DFT results

crystal, space group, case, theory, remark, result
Rh9Ta2Zr, No. 164, -, optB88-vdW, -, electronic density of states near the Fermi level (within about 0.4 eV) 0.703 states/eV per atom
ordered ZrAl0.5In0.5, No. 47, -, DFT-PBEsol, -, computed band gap 0.0 eV
Zn3Ca3S4Te2, No. 156, -, DFT-HSE06, -, CBM effective mass 0.25 m0
orthorhombic ZnSiN2, -, +0.5% equibiaxial strain in (001), DFT-r2SCAN, -, distance from zinc to the furthest atom in its first coordination sphere 2.064 Å; perpendicular strain ε_⊥ along the (001) normal -0.231 %
CaCuAl, P-62m, -, DFT-r2SCAN, -, formation energy from the elements -0.2 eV atom⁻¹
Ga2GeSe, No. 122, under 4 GPa, DFT-r2SCAN, without LO-TO splitting, highest-frequency Γ mode without LO–TO splitting 315 cm^-1
ordered In0.5Al0.5Pb, No. 123, -, DFT-PBEsol, without LO-TO splitting, highest-frequency Γ mode without LO–TO splitting 183 cm^-1
In3AlZn2Sc6, No. 107, -, PET-MAD-S 1.6 (machine-learned potential), -, formation energy from the elements -0.5 eV atom⁻¹
Lu2Pd2PBiO2, No. 99, -, DFT-PBEsol, -, wavenumber of the lowest-lying optical phonon at the Brillouin zone centre (negative if imaginary) 38.34 cm^-1
Ga5InP6, No. 156, -, DFT-PBEsol, doubtful: two programs disagree under PBEsol, formation energy from the elements -0.3 eV atom⁻¹
Cu2Ge, No. 189, -, optB88-vdW, -, formation energy from the elements 0.1 eV atom⁻¹
Sn2CdPb2S5, No. 166, +0.75% equibiaxial strain in (0001), PET-MAD-S 1.6 (machine-learned potential), -, wavenumber of the lowest-lying optical phonon at the Brillouin zone centre (negative if imaginary) 18.42 cm^-1
Mg3NiO4, Pm-3m, +3% uniaxial strain along [110], DFT (LDA), -, maximum atom-resolved spin moment 1.101 μB
In3BP4, No. 115, same cell size and shape as Ga3BP4, r2SCAN+rVV10, doubtful: the gap is so narrow that the bands may be crossed or inverted, computed band gap 0.0 eV
Ca2MgNBi, No. 123, -, DFT-r2SCAN, -, bulk modulus B 65 GPa
ordered Sc0.625Al0.375N, No. 166, -, DFT-PBEsol, -, c13 96.87 GPa; c33 490.2 GPa; c44 145.8 GPa; Poisson's ratio ν_H in the Hill approximation 0.218; isotropic aggregate V_P 10.09 km s⁻¹; v_t (polycrystal) 6.059 km s⁻¹